Simulation summary

Within HSE06 hybrid DFT, BC8 silicon (110) (slab thickness 4.7 Å, H-passivated) is found to have an electron affinity χ of 2.7 eV.